DFT results

According to r2SCAN+SOC, monoclinic GaRb₃F₆ [P2₁/c] has a valence spin splitting of 0.00 meV, a valence spin splitting coefficient α of 0.00 eV Å, a conduction spin splitting of 0.00 meV and a conduction spin splitting coefficient α of 0.00 eV Å.